{"formula": "fully dehydroxylated, siloxane-bridged α-quartz SiO2(0001) following uptake of 3.5 HCl/nm² on the clean surface", "case": "cell area 1.44 nm²", "xc": "rev-vdW-DF2//r²SCAN+rVV10", "remark": "a rebuilt layer, which a real surface needn't reach", "vacuum level offset between the modified and unmodified surfaces (modified minus unmodified), referenced to the bulk-like region of the slab [eV]": -0.50}
{"formula": "gas-phase reaction WF3(OH)3 → WF3(OH)2 + OH", "xc": "PBE0-D3(BJ)", "W-O bond distance to the departing ligand in the reactant complex [Å]": 1.862, "Wiberg-Mayer bond order to the leaving group (total)": 1.01, "relaxed force constant (1/compliance constant) of the scissile bond [N/m]": 411, "q_Bader(LG), reactant (LG = leaving group) [e]": -0.48, "vertical bond dissociation energy, electronic energy only [kJ mol⁻¹]": 507}
{"formula": "reaction RuCp2(g) + 6 O3(g) → Ru(s) + 8 CO2(g) + 2 CO(g) + 5 H2(g)", "xc": "ωB97M-V with measured sublimation enthalpies", "remark": "this method missed its lab check", "enthalpy change of the reaction at 298 K [eV]": -47.89}
{"formula": "reaction RuBr2(CO)2⁺(g) → RuBr(CO)2⁺(g) + Br(g)", "xc": "ωB97M-V//ωB97X-D3(BJ)", "remark": "not checked against measurements; a ground state's spin is unsure", "dissociation energy D_0 [eV]": 1.82}
{"formula": "(allyl)(cyclopentadienyl)palladium adsorbed on bare Cu(111)", "case": "non-dissociative adsorption, θ = 1.14 nm⁻²", "xc": "r²SCAN+rVV10", "remark": "partly dissociated, with a bond stretched by over 18%", "Bader net charge on the adsorbed molecule or its fragments [e]": -0.44, "change in work function on adsorption (ΔΦ) [eV]": -1.00}
{"formula": "Al1 Ir1", "sg": "Pm-3m, No. 221", "case": "antisite mixing between the sublattices, LRO parameter 0.75, ordered = 1, random = 0", "xc": "GGA-PBEsol", "remark": "a cell changed shape, which a film might not allow", "density of states at the Fermi level [states/(eV atom)]": 0.34, "energy per atom relative to the perfect crystal [eV atom⁻¹]": 0.233}
{"formula": "gas-phase reaction SiH3(GeH3) → SiH2 + GeH4", "xc": "transition-state theory on r²SCAN-D4//ωB97M-V", "remark": "not checked against measurements; the saddle lies below the separated products", "log10 k∞ (s⁻¹) at 200 °C": -12.0, "log10 k∞ (s⁻¹) at 300 °C": -7.0, "log10 k∞ (s⁻¹) at 400 °C": -3.5}
{"formula": "gas-phase reaction GaI3 + NH3 → GaI2(NH2) + HI", "xc": "ωB97M-V", "remark": "not checked against measurements; the saddle lies below the separated products; the barrier from the reactants' complex may be much higher", "ΔH^‡ at 298 K for one step, referenced to isolated reactants [kJ mol⁻¹]": 66.4, "ΔG^‡ at 298 K, 1 bar for one step, referenced to isolated reactants [kJ mol⁻¹]": 108, "ΔG^‡ at 500 K, 1 bar for one step, referenced to isolated reactants [kJ mol⁻¹]": 136, "ΔG^‡ at 700 K, 1 bar for one step, referenced to isolated reactants [kJ mol⁻¹]": 165, "ΔS‡ (298 K, 1 bar), one step, relative to separated reactants [J/(mol K)]": -138}
{"formula": "gaseous NbCl4", "case": "name: niobium tetrachloride", "xc": "binary-encounter-Bethe (BEB) theory on Hartree-Fock orbitals with an ωB97M-V threshold", "remark": "not checked against measurements; Hartree-Fock's electronic state may differ from DFT's", "maximum total electron ionization cross section σ_max [Å²]": 15.5, "electron energy at which the ionization cross section peaks [eV]": 73}
{"formula": "single gas-phase pair of neutral B and Si atoms", "case": "state: lowest found, energy reference: free atoms", "xc": "scalar-relativistic MP2", "remark": "not checked against measurements", "interatomic potential at 0.3 Å [eV]": 796.1, "interatomic potential at 0.35 Å [eV]": 562.6, "interatomic potential at 0.4 Å [eV]": 403.5, "interatomic potential at 0.45 Å [eV]": 294.1, "interatomic potential at 0.5 Å [eV]": 218.0, "interatomic potential at 0.6 Å [eV]": 126.3}
{"formula": "gas-phase reaction [Li(OMe)]2 → 2 Li(OMe)", "xc": "a collision-limit estimate on CCSD(T)//PBE0-D3(BJ)", "remark": "not checked against measurements", "log10 of the upper-bound first-order rate constant (s⁻¹) in the high-pressure limit at 200 °C": -9.9, "log10 of the upper-bound first-order rate constant (s⁻¹) in the high-pressure limit at 300 °C": -5.3, "log10 of the upper-bound first-order rate constant (s⁻¹) in the high-pressure limit at 400 °C": -2.0}
{"formula": "B(OH)2⁺ + Cl + 2e⁻ channel in electron ionization of gaseous BCl(OH)2", "xc": "PBE0-D3(BJ)//ωB97X-D3(BJ)", "remark": "not checked against measurements", "thermodynamic threshold energy at 0 K [eV]": 12.00}
{"formula": "amorphous In-Zn oxide (In:Zn = 1:1)", "case": "O atom (bonded to 2 In and 2 Zn at 1.97 to 2.28 Å) (the lower in coupling of 2 such), defect-free, quenched sample 1", "xc": "r²SCAN with semicore states", "remark": "such values missed their lab check; a learned potential made the glass", "C_Q (e²qQ/h) of ¹⁷O [MHz]": -1.50}
{"formula": "5-layer stack of BN in Ab Bc Cb Ac Cb stacking", "case": "stacking order: bottom → top, anions: uppercase", "xc": "DFT-LDA", "remark": "not checked against measurements", "avg. ESP at layer 2 atoms minus avg. ESP at layer 1 atoms (bottom-up numbering) [mV]": 161.2, "avg. ESP at layer 3 atoms minus avg. ESP at layer 2 atoms (bottom-up numbering) [mV]": 0.0, "avg. ESP at layer 4 atoms minus avg. ESP at layer 3 atoms (bottom-up numbering) [mV]": -140.4, "avg. ESP at layer 5 atoms minus avg. ESP at layer 4 atoms (bottom-up numbering) [mV]": 126.6}
{"formula": "atomic S adsorbed on Si(111), with one H on each top Si atom", "case": "coverage 0.87 per nm²", "xc": "r²SCAN+rVV10", "remark": "at best metastable, as a reacted form is lower in r2SCAN+rVV10; a bond of the surface opens; some Bader basins are ill defined", "Bader net charge on the adsorbed molecule or its fragments [e]": -1.36}
{"formula": "clean Rh(111)", "case": "surface Rh atom (bonded to 9 Rh, and to F of the adsorbate; level with the adsorbate-free surface's top heavy atom; one of 5 alike) beside reacted SF6 (split into F3S (on Rh) and 3 × F (on Rh)), surface coverage 1.01 nm⁻²", "xc": "r²SCAN on r²SCAN+rVV10 geometries", "remark": "other products may be lower", "Bader atomic charge q(Rh) in the electronic ground state [e]": 0.14, "Q_Bader of Rh (final state, incl. core-hole charge) [e]": 0.01, "full span of initial-state Rh 3d5/2 XPS shifts within the set of like atoms (highest − lowest) [eV]": 0.26}
{"formula": "gaseous MnCp(OH)⁻", "case": "anion of: (cyclopentadienyl)(hydroxo)manganese", "xc": "ωB97M-V//ωB97X-D3(BJ)", "multiplicity of the electronic ground state": 5}
{"formula": "zinc monoxide", "case": "gold substituting for zinc, charge 0, spin 1/2, about Cs symmetry, nucleus: O with 3 Zn at 1.92 Å, 2.53 Å from the atom with the most spin", "xc": "HSE", "l = 1 component of the spin population in the atom's PAW sphere [electrons]": 0.018}
{"formula": "SrZrO3 with the perovskite structure", "case": "coherently strained (111) film, biaxial ε_∥ = -2%, P21/c symmetry, referred to pseudocubic axes with c ≥ b ≥ a", "xc": "PBEsol on r²SCAN+rVV10 geometries", "remark": "this method missed its lab check", "electronic contribution to the permittivity along a": 4.65, "ε_∞ along b": 4.68, "optical-frequency dielectric constant for E ∥ c": 4.68}
{"formula": "beta-trisilicon tetranitride", "case": "oxygen interstitial defect neighboring an oxygen interstitial defect, charge 0, C1 symmetry, atom: the defect's O with the shorter distance to its nearest Si, with 2 Si as neighbours", "xc": "r²SCAN", "remark": "further local modes may be missing", "Si–O–Si valence angle [°]": 109}
{"formula": "gallium mononitride", "case": "zinc substituting for gallium neighboring a hydrogen interstitial defect, charge 0, C3v symmetry, local vibrational mode: the 3rd highest of 3, mostly of atoms other than the defect's H, in a phonon gap", "xc": "r²SCAN", "remark": "its lab check passed, but had no case like this", "change in harmonic wavenumber upon deuteration at the defect's H site [cm⁻¹]": -10.6, "ν(H)/ν(D) (harmonic, H → D at the defect)": 1.021, "change in harmonic vibrational frequency upon ¹⁵N labeling of one ¹⁴N located 1.01 Å from the H of the defect [cm⁻¹]": -12.3}
{"formula": "a-In–Ga–Zn–O with cation ratio In:Ga:Zn = 4:2:3", "case": "In atom (bonded to 6 O; 3.99 Å from the defect) at interstitial H (charge -1; as H on metal; nearest metals In at 1.8 Å, Zn at 2.3 Å, In at 2.8 Å, Zn at 3.0 Å and Zn at 3.1 Å)", "xc": "r²SCAN", "remark": "such values missed their lab check, which had only other elements; a learned potential made the glass; usually not the lowest form at this charge", "¹¹⁵In nuclear quadrupole coupling constant (C_Q) [MHz]": -128, "EFG asymmetry parameter η": 0.69}
{"formula": "reaction SiH2* → SiH* + H* on Ru/Si-terminated CsCl-type RuSi(110)", "xc": "optB88-vdW//rev-vdW-DF2", "remark": "the same calculation in rev-vdW-DF2 missed its lab check", "forward activation barrier from the adsorbed reactant [eV]": 0.55}
{"formula": "gas-phase reaction Ba(dmap)2 + H2O → Ba(OH)(dmap) + Hdmap", "case": "dmap: 1-dimethylamino-2-propoxo", "xc": "transition-state theory on PBE0-D3(BJ)", "remark": "not checked against measurements; the saddle lies below the separated products; the reactants first form a complex; the barrier from the reactants' complex may be much higher", "lg(k′/s⁻¹) at 200 °C and 100 Pa coreactant partial pressure, pseudo-first-order": 5.7, "lg(k′/s⁻¹) at 300 °C and 100 Pa coreactant partial pressure, pseudo-first-order": 6.5}